Compound	Case	Method	Remark	Result
As in place of Si at the interface of C49-TiSi2(010) on Si(001)	1.69×10¹⁴ per cm²	DFT-HSE06	the contact is strongly strained; an idealized interface; the same calculation in r2SCAN failed its lab check	site energy w.r.t. the main interface site (substitutional, bulk-like Si) 1.49 eV; E_rel (substitutional, Si atomic layer 3, main interface site = 0) 0.99 eV; substitutional site energy on the Si site in the first atomic layer of C49-TiSi2, relative to the main interface site 0.00 eV; relative substitution energy, Si site, C49-TiSi2 bulk, vs. main interface site 1.39 eV
H as an interstitial at the interface of Pd(001) on GaAs(001)	1.56×10¹⁴ per cm²	DFT-HSE06	an idealized interface; the same calculation in r2SCAN failed its lab check on Si and Ge	energy difference, bulk interstitial in GaAs minus principal interface site 2.40 eV; interfacial interstitial energy relative to the main interface site 0.00 eV; ΔE (interstitial in Pd bulk minus main interface site) 0.12 eV
Sn in place of Ge at the interface of GeO2 on Ge(001)	1.55×10¹⁴ per cm²	DFT-r2SCAN	energies inside the oxide are probably several eV too high; an idealized interface; this method failed its lab check	site energy w.r.t. the main interface site (substitutional, bulk-like Ge) 0.08 eV; substitutional dopant energy in the sixth germanium atomic layer from the interface, referenced to the primary interface site 0.06 eV; E_rel (substitutional, Ge atomic layer 3, main interface site = 0) 0.00 eV; energy at the substitutional site in the second Ge atomic layer relative to the main interface site 0.11 eV; ΔE vs. main interface site (Ge site, atomic layer 1 of Ge) 0.12 eV; energy at the Ge site in bulk GeO2 relative to the main interface site 0.63 eV
substitutional Ga impurity (Ge or Si site) at the SiO2/Si0.75Ge0.25(001) interface	2D concentration of 1.66×10¹⁴ atoms per cm²	DFT-r2SCAN	a nearly equal site gives another shift; energies inside the insulator are largely the cost of charging the slab; an idealized interface; this method failed its lab check	energy with respect to the main interfacial site when replacing silicon in the first atomic layer of Si0.75Ge0.25 1.03 eV; energy at the Si site in bulk SiO2 relative to the main interface site 4.59 eV; energy difference, bulk interstitial in SiO2 minus principal interface site 1.95 eV
interstitial fluorine impurity at the film-substrate interface of Si0.5Ge0.5 on Si(111)	2D concentration of 1.95×10¹⁴ atoms per cm²	DFT-r2SCAN	the alloy is an ordered stand-in	ΔE (interstitial in Si bulk minus main interface site) 0.02 eV; interfacial interstitial energy relative to the main interface site 0.00 eV; energy difference, bulk interstitial in Si0.5Ge0.5 minus principal interface site 0.01 eV
substitutional Be impurity (Al or Ga site) at the Al0.25Ga0.75N/GaN(0001) interface	2D concentration of 2.85×10¹⁴ atoms per cm²	DFT-r2SCAN	-	energy at the Ga site in bulk GaN relative to the main interface site 0.00 eV; ΔE vs. main interface site (replacing Ga, GaN atomic layer 5) -0.01 eV; energy relative to the main interface site (Ga site, third atomic layer of GaN) 0.00 eV; energy with respect to the main interfacial site when replacing gallium in the first atomic layer of GaN 0.00 eV; energy difference ΔE (Al site in the 2nd Al0.25Ga0.75N atomic plane minus main interfacial site) 0.00 eV; energy at the Al site in bulk Al0.25Ga0.75N relative to the main interface site 0.04 eV
P in place of Ge at the interface of PtGe2(100) on Ge(001)	1.55×10¹⁴ per cm²	DFT-r2SCAN	the contact is strongly strained; a lone dopant may differ; an idealized interface; this method failed its lab check	site energy w.r.t. the main interface site (substitutional, bulk-like Ge) 1.16 eV; substitutional impurity energy in the seventh atomic plane of germanium, referenced to the principal interface site 0.92 eV; E_rel (substitutional, Ge atomic layer 3, main interface site = 0) 0.49 eV; ΔE vs. main interface site (Ge site, atomic layer 1 of Ge) 0.14 eV; energy with respect to the main interfacial site when replacing germanium in the first atomic layer of PtGe2 0.00 eV; energy difference ΔE (Ge site in the 2nd PtGe2 atomic plane minus main interfacial site) 0.08 eV
NiSi2(110) contact to Si(110) with antimony substituted for silicon at the interface	2D concentration of 1.59×10¹⁴ atoms per cm²	DFT-HSE06	a nearly equal site gives another shift; an idealized interface; the same calculation in r2SCAN failed its lab check	site energy w.r.t. the main interface site (substitutional, bulk-like Si) 0.65 eV; E_rel (substitutional, Si atomic layer 3, main interface site = 0) 0.34 eV; energy at the substitutional site in the second Si atomic layer relative to the main interface site 0.10 eV; ΔE vs. main interface site (Si site, atomic layer 1 of Si) 0.00 eV; energy at the Si site in bulk NiSi2 relative to the main interface site 1.21 eV
C54-TiSi2(010)//Si(001) interface, Bi on Si site	2D concentration of 1.35×10¹⁴ atoms per cm²	DFT-r2SCAN	the contact is strongly strained; an idealized interface; this method failed its lab check	energy required to move the impurity from the main interface site to a substitutional Si site in bulk C54-TiSi2 1.17 eV
interstitial Cl at the Si/Si0.75Ge0.25(001) interface	2D concentration of 1.66×10¹⁴ atoms per cm²	DFT-HSE06	the alloy is an ordered stand-in	energy difference, bulk interstitial in Si0.75Ge0.25 minus principal interface site 0.05 eV; interfacial interstitial energy relative to the main interface site 0.00 eV; ΔE (interstitial in Si bulk minus main interface site) 0.03 eV
interfacial Co_Mo in MoSi2(110)/Si(111)	2D concentration of 1.95×10¹⁴ atoms per cm²	DFT-r2SCAN	the contact is strongly strained; an idealized interface; this method failed its lab check	ΔE (interstitial in Si bulk minus main interface site) 2.23 eV; energy difference ΔE (Mo site in the 2nd MoSi2 atomic plane minus main interfacial site) 0.00 eV; energy at the Mo site in bulk MoSi2 relative to the main interface site 1.20 eV
lead substituted for germanium or silicon at the interface of Ge grown on Si(001)	2D concentration of 1.69×10¹⁴ atoms per cm²	DFT-r2SCAN	-	site energy w.r.t. the main interface site (substitutional, bulk-like Ge) 0.01 eV
C49-TiSi2(021)/Si(110) interface with N substituted for Si	2D concentration of 1.19×10¹⁴ atoms per cm²	DFT-HSE06	another sort of site lies lower; the contact is strongly strained; a lone dopant may differ; an idealized interface; the same calculation in r2SCAN failed its lab check	E_rel (substitutional, Si atomic layer 3, main interface site = 0) 1.78 eV; ΔE vs. main interface site (Si site, atomic layer 1 of Si) -0.04 eV; interfacial interstitial energy relative to the main interface site -0.80 eV; relative substitution energy, Si site, C49-TiSi2 bulk, vs. main interface site 2.08 eV
S segregated at the SiO2/Si(110) interface on the Si site, abrupt interface model	2D concentration of 1.59×10¹⁴ atoms per cm²	DFT-r2SCAN	another sort of site lies lower; energies inside the oxide are probably several eV too high; an idealized interface; this method failed its lab check	energy at the Si site in bulk SiO2 relative to the main interface site 8.45 eV; energy at the O site in bulk SiO2 relative to the main interface site -0.81 eV
W substituting for Ti at the TiC(111)/4H-SiC(0001) interface	2D concentration of 3.05×10¹⁴ atoms per cm²	DFT-HSE06	an idealized interface; the same calculation in r2SCAN failed its lab check on Si and Ge	energy relative to the main interface site (Ti site, third atomic layer of TiC) 0.00 eV; energy at the Ti site in bulk TiC relative to the main interface site 0.26 eV
H as an interstitial at the interface of C49-TiSi2(021) on Si(110)	1.19×10¹⁴ per cm²	DFT-r2SCAN	the contact is strongly strained; an idealized interface; this method failed its lab check	ΔE (interstitial in Si bulk minus main interface site) 1.72 eV; interfacial interstitial energy relative to the main interface site 0.00 eV; relative substitution energy, Si site, C49-TiSi2 bulk, vs. main interface site 1.10 eV; energy cost of moving the impurity from the main interface site to an interstitial site in bulk C49-TiSi2 1.04 eV
Fe in place of Al, Ga or In at the interface of In0.5Al0.5P on In0.5Ga0.5P(001)	1.55×10¹⁴ per cm²	DFT-r2SCAN	-	energy with respect to the main interfacial site when replacing aluminum in the first atomic layer of In0.5Al0.5P 0.05 eV; energy at the In site in bulk In0.5Al0.5P relative to the main interface site 0.13 eV; energy at the Al site in bulk In0.5Al0.5P relative to the main interface site 0.07 eV
beryllium substituted for germanium or silicon at the interface of Ge grown on Si(110)	2D concentration of 1.59×10¹⁴ atoms per cm²	DFT-HSE06	-	site energy w.r.t. the main interface site (substitutional, bulk-like Si) 1.21 eV; energy at the substitutional site in the second Ge atomic layer relative to the main interface site 0.00 eV; site energy w.r.t. the main interface site (substitutional, bulk-like Ge) -0.17 eV
Ga in place of Si at the interface of Er3Si5(0001) on Si(111)	1.3×10¹⁴ per cm²	DFT-r2SCAN	a nearly equal site gives another shift; an idealized interface; this method failed its lab check	energy difference ΔE (Si site in the 2nd Er3Si5 atomic plane minus main interfacial site) 0.07 eV; energy at the Si site in bulk Er3Si5 relative to the main interface site -0.08 eV
W in place of Ti at the interface of C49-TiSi2(010) on Si(001)	1.69×10¹⁴ per cm²	DFT-r2SCAN	the contact is strongly strained; an idealized interface; this method failed its lab check	ΔE (interstitial in Si bulk minus main interface site) 4.11 eV; ΔE(X_Ti, layer 2 of C49-TiSi2), referenced to the main interface site 0.00 eV; relative substitution energy, Ti site, C49-TiSi2 bulk, vs. main interface site 0.91 eV
Ge/Si0.25Ge0.75(001) heterojunction with an interfacial Ge or Si atom replaced by Te	2D concentration of 1.59×10¹⁴ atoms per cm²	DFT-r2SCAN	the alloy is an ordered stand-in	energy at the Ge site in bulk Si0.25Ge0.75 relative to the main interface site 0.03 eV; energy at the Si site in bulk Si0.25Ge0.75 relative to the main interface site 0.04 eV; energy at the Si site in the sixth atomic layer of Si0.25Ge0.75 relative to the main interface site 0.04 eV; energy relative to the main interface site (Si site, third atomic layer of Si0.25Ge0.75) 0.00 eV; energy relative to the main interface site (Ge site, third atomic layer of Si0.25Ge0.75) 0.02 eV; energy with respect to the main interfacial site when replacing germanium in the first atomic layer of Si0.25Ge0.75 0.00 eV
Al in place of Ge at the interface of NiGe(010) on Ge(001)	1.55×10¹⁴ per cm²	DFT-HSE06	a lone dopant may differ; an idealized interface; the same calculation in r2SCAN failed its lab check	site energy w.r.t. the main interface site (substitutional, bulk-like Ge) 1.28 eV; E_rel (substitutional, Ge atomic layer 3, main interface site = 0) 0.98 eV; energy difference ΔE (Ge site in the 2nd NiGe atomic plane minus main interfacial site) 0.15 eV; energy relative to the main interface site (Ge site, third atomic layer of NiGe) 0.00 eV; energy at the Ge site in bulk NiGe relative to the main interface site 0.23 eV
O in place of As or P at the interface of In0.5Ga0.5P on GaAs(001)	1.56×10¹⁴ per cm²	DFT-HSE06	-	energy at the As site in bulk GaAs relative to the main interface site 0.50 eV; energy difference ΔE (P site in the 2nd In0.5Ga0.5P atomic plane minus main interfacial site) 0.00 eV; energy at the P site in bulk In0.5Ga0.5P relative to the main interface site 0.02 eV
O interstitial at the TiSi(101)/Si(001) interface	2D concentration of 1.69×10¹⁴ atoms per cm²	DFT-r2SCAN	another sort of site lies lower; an idealized interface; this method failed its lab check	ΔE (interstitial in Si bulk minus main interface site) 0.31 eV; interfacial interstitial energy relative to the main interface site 0.00 eV; energy difference, bulk interstitial in TiSi minus principal interface site 1.12 eV; energy at the Si site in bulk TiSi relative to the main interface site 0.92 eV
WSi2(110)/Si(001) interface with Sn substituted for Si	2D concentration of 1.12×10¹⁴ atoms per cm²	DFT-HSE06	an idealized interface; the same calculation in r2SCAN failed its lab check	site energy w.r.t. the main interface site (substitutional, bulk-like Si) 0.49 eV; E_rel (substitutional, Si atomic layer 3, main interface site = 0) 0.25 eV; energy at the substitutional site in the second Si atomic layer relative to the main interface site 0.17 eV; ΔE vs. main interface site (Si site, atomic layer 1 of Si) 0.00 eV; energy at the Si site in bulk WSi2 relative to the main interface site 2.20 eV
F as an interstitial at the interface of Si on Si0.75Ge0.25(001)	1.66×10¹⁴ per cm²	DFT-HSE06	the alloy is an ordered stand-in	energy difference, bulk interstitial in Si0.75Ge0.25 minus principal interface site 0.07 eV; interfacial interstitial energy relative to the main interface site 0.00 eV; ΔE (interstitial in Si bulk minus main interface site) 0.02 eV
boron substituted for germanium or silicon at the interface of Ge grown on Si(110)	2D concentration of 1.59×10¹⁴ atoms per cm²	DFT-HSE06	-	site energy w.r.t. the main interface site (substitutional, bulk-like Si) 0.47 eV; ΔE vs. main interface site (Ge site, atomic layer 1 of Ge) 0.06 eV; energy at the substitutional site in the second Ge atomic layer relative to the main interface site 0.00 eV; site energy w.r.t. the main interface site (substitutional, bulk-like Ge) -0.14 eV
interfacial arsenic impurity on silicon lattice sites, epitaxial NiSi2(111) on Si(111), type B	2D concentration of 1.95×10¹⁴ atoms per cm²	DFT-HSE06	an idealized interface; the same calculation in r2SCAN failed its lab check	site energy w.r.t. the main interface site (substitutional, bulk-like Si) 0.58 eV; E_rel (substitutional, Si atomic layer 3, main interface site = 0) 0.28 eV; energy at the substitutional site in the second Si atomic layer relative to the main interface site 0.10 eV; ΔE vs. main interface site (Si site, atomic layer 1 of Si) 0.00 eV; energy at the Si site in bulk NiSi2 relative to the main interface site 0.89 eV
Ni as an interstitial at the interface of SiO2 on Si(110), abrupt model	1.59×10¹⁴ per cm²	DFT-HSE06	energies inside the insulator are largely the cost of charging the slab; an idealized interface; this method failed its lab check	ΔE (interstitial in Si bulk minus main interface site) 0.11 eV; interfacial interstitial energy relative to the main interface site 0.00 eV
β-Si3N4/Si(111) interface with In substituted for Si	2D concentration of 1.95×10¹⁴ atoms per cm²	DFT-r2SCAN	energies inside the insulator are largely the cost of charging the slab; an idealized interface; this method failed its lab check	site energy w.r.t. the main interface site (substitutional, bulk-like Si) 0.84 eV; substitutional dopant energy in the sixth silicon atomic layer from the interface, referenced to the primary interface site 0.73 eV; E_rel (substitutional, Si atomic layer 3, main interface site = 0) 0.29 eV; energy at the substitutional site in the second Si atomic layer relative to the main interface site 0.75 eV; ΔE vs. main interface site (Si site, atomic layer 1 of Si) 0.00 eV; −E_seg for a dopant on the Si site in bulk β-Si3N4, with E_seg = E(main interface site) − E(bulk) 4.84 eV
C in place of Si at the interface of SiO2 on Si(001), rough model	1.69×10¹⁴ per cm²	DFT-HSE06	energies inside the oxide are probably several eV too high; a lone dopant may differ; an idealized interface; this method failed its lab check	site energy w.r.t. the main interface site (substitutional, bulk-like Si) 0.80 eV; energy at the substitutional site in the second Si atomic layer relative to the main interface site 0.00 eV; energy at the Si site in bulk SiO2 relative to the main interface site 6.04 eV
Er3Si5(11-21)/Si(001) interface with As substituted for Si	2D concentration of 1.69×10¹⁴ atoms per cm²	DFT-r2SCAN	a lone dopant may differ; an idealized interface; this method failed its lab check	energy at the Si site in bulk Er3Si5 relative to the main interface site 0.51 eV